{"compound": "short-circuited Pt(111)/ZrO2(111)/Pt(111) capacitor with the film in the ferroelectric Pca2_1 phase", "system": "6 cation layers, mismatch taken up by straining the fcc Pt, abrupt interfaces, no domain walls, P = 0 taken at cubic fluorite", "method": "r2SCAN+rVV10", "remark": "this method missed its lab check; includes any change in the interface's bonding", "change in the interfacial barrier EC − EF on ferroelectric switching (P away from minus toward the electrode) [eV]": 0.09, "n-type Schottky barrier shift for P away from the electrode relative to P toward it, rescaled to a thick ferroelectric layer [eV]": 0.09, "λ_eff of the electrode/film interface [angstrom]": 0.012}
{"compound": "B substituting for Si at the (011) twin boundary in MnP-type NiSi", "system": "substituting for Si 0.9 Å from the boundary plane, one solute atom per 0.66 nm²", "method": "DFT (r2SCAN)", "remark": "not checked against measurements", "E_seg relative to a substitutional site in bulk NiSi (negative if bound) [eV]": 0.02}
{"compound": "Si(nPr)Cl3 adsorbed on Si0.5Ge0.5(100)-(2×1), with one H on each dimer atom", "system": "adsorbed without dissociation, 0.82/nm²", "method": "r2SCAN+rVV10", "remark": "not checked against measurements; one random arrangement of the alloy", "E_ads (negative for stable adsorption) [eV]": -0.42}
{"compound": "Si–O bond-breaking reaction of water with Si(OSiH3)F2-OSiH3 (a cluster mimicking SiO2) promoted by aqueous ethane-1,2-diamine", "system": "explicit solvation by 3 further H2O, 1 mol dm⁻³ etchant, by an associative mechanism", "method": "LC-ωPBE-D3(BJ)/SMD//B3LYP-D4", "remark": "this method missed its lab check; the change with temperature is unreliable", "common logarithm of the transition-state theory (TST) rate per bond per second in 1 molar etchant at 80 °C": 5.5}
{"compound": "Mo(CO)6 adsorbed on Si(111), with one H on each top Si atom", "system": "coverage 0.87 per nm², intact", "method": "rev-vdW-DF2//r2SCAN+rVV10", "remark": "not checked against measurements", "E_ads (negative for stable adsorption) [eV]": -0.28}
{"compound": "C", "space_group": "Fd-3m", "system": "Ni migration by the interstitial mechanism, path: the lowest for long-range travel, charge 0", "method": "hybrid DFT (HSE06)", "activation energy for migration [eV]": 0.43}
{"compound": "S at the coincidence interface of Cu(111) with Ti(0001)", "system": "one solute atom per 0.66 nm², matched at 4:3 surface cells, rotated by 30°, Ti strained by -0.6% and -0.6%", "method": "DFT-PBEsol", "remark": "the same calculation in r2SCAN missed its lab check; an idealized interface, with no sites tried inside the Ti; the conductor would break within itself first", "Rice-Wang change in cleavage work per impurity atom (negative when embrittling), impurity left on the Ti side of the cleaved interface [eV]": -2.94}
{"compound": "clean TiN (100) facet", "system": "reaction [C5H7O2]* + Ru(C6H6)(chd) → [C5H7O2]Ru(C6H6)* + chd (Ru(C6H6)(chd) = (benzene)(1,3-cyclohexadiene)ruthenium) at a full inhibitor layer of acetylacetone (enol) (bound by Hacac → C5H7O2* + ½ H2; 3.4 per nm²), 10 Pa gas pressure, 1.78 nm² cell", "method": "transition-state theory on r2SCAN+rVV10", "remark": "not checked against measurements; from a constrained structure, not a true saddle; its electronic state is in doubt; the final products' energy is unknown; with estimated vibrations", "log10 of the site-normalised net rate (s⁻¹) at 150 °C, parallel reactions not considered": -58.3, "log10 of the site-normalised net rate (s⁻¹) at 250 °C, parallel reactions not considered": -47.4, "log10 of the site-normalised net rate (s⁻¹) at 350 °C, parallel reactions not considered": -39.9}
{"compound": "amorphous In-Ga-Zn-O (In:Ga:Zn = 1:1:4)", "system": "O atom (bonded to 1 In, 1 Ga and 1 Zn; to 1 In, 1 Ga and 2 Zn without the defect; 2.87 Å from the defect) at an O vacancy holding two H (charge +2; as one H on metal and a hydroxyl; the missing O was bonded to 1 In and 3 Zn; nearest metals Zn at 1.9 Å, Zn at 2.0 Å, Zn at 2.4 Å, In at 2.6 Å and Ga at 3.1 Å)", "method": "LAK on r2SCAN geometries", "remark": "such values missed their lab check; a learned potential made the glass", "nuclear quadrupole coupling constant C_Q of ¹⁷O [MHz]": 4.05}
{"compound": "the reaction cyclo[CCCCHCHCH]* → CCHCHCHCC* on Si-terminated tetragonal WSi2(112)", "method": "rev-vdW-DF2", "remark": "the barrier may be too low, as DFT didn't follow the whole path", "TS bond distance of the cleaving C–C bond [angstrom]": 2.10, "ν_imag of the transition state (magnitude, slab frozen) [cm⁻¹]": 152, "net adsorbate charge at the transition state from Bader analysis [e]": -2.69, "zero-point energy correction to the forward activation energy [eV]": -0.12}
{"compound": "β-Si3N4(0001) with mixed NH2 (6.0 per nm²) and NH (6.0 per nm²) termination", "system": "reaction N-H* + ZrCp(NMe2)3 → N-Zr(C5H5)(NMe2)2* + HNMe2 (first ligand exchange), A = 1.50 nm² per surface cell", "method": "r2SCAN+rVV10", "Bader charge of the reacting H atom at the transition state [e]": 0.47, "Bader charge of the reacting Zr atom at the transition state [e]": 2.33}
{"compound": "Ca and Nb co-doped wurtzite GaN (33.3% and 16.7% of cation sites, respectively)", "system": "no applied stress, one SQS realization with cell contents Ga24Ca16Nb8N48", "method": "hybrid DFT (HSE06)", "remark": "this method missed its lab check", "computed band-gap energy (counting any defect levels) [eV]": 2.10}
{"compound": "low quartz (silicon dioxide)", "system": "Ga incorporated on the Si sublattice adjacent to B incorporated on the Si sublattice, charge -1, spin 1/2, about C1 symmetry, nucleus: O with 1 B at 1.44 Å and 1 Si at 1.60 Å, 2.3 Å from the atom with the most spin", "method": "r2SCAN on HSE06 geometries", "remark": "in a test radical the isotropic part was over 25% off the all-electron value", "isotropic hyperfine parameter a for ¹⁷O [MHz]": -20.5, "¹⁷O dipolar hyperfine coupling T (A∥ = a_iso + 2T) [MHz]": -16.5}
{"compound": "amorphous ternary oxide containing indium and gallium in a mole ratio of 1 to 1", "system": "In atom (with a share of the trapped electrons; neighbours O at 2.08, 2.10 and 2.10 Å; nearest metal In at 2.83 Å; 3.16 Å from the defect) at an O vacancy holding one H (charge -1; as H on metal; the missing O was bonded to 2 In and 1 Ga; nearest metals Ga at 1.7 Å, In at 2.3 Å, In at 2.4 Å, Ga at 3.1 Å and In at 3.2 Å)", "method": "LAK on r2SCAN geometries", "remark": "such values missed their lab check, which had only other elements; a learned potential made the glass; metals trap two of the electrons, and in HSE06 such forms are almost never as stable as charge +1", "C_Q(¹¹⁵In) [MHz]": 325, "asymmetry parameter of the nuclear quadrupole interaction": 0.19}
{"compound": "reaction MoO(acac)2* → MoO(acac)* + acac* on Mo(110)", "system": "acac: acetylacetonate", "method": "r2SCAN+rVV10//rev-vdW-DF2", "remark": "this method puts whole depositions too far uphill", "surface reaction energy ΔE, each adsorbate in its own cell [eV]": -0.89}
{"compound": "gaseous Cu(SiClF2)", "method": "ωB97X-D3(BJ)", "permanent dipole moment [D]": 5.67}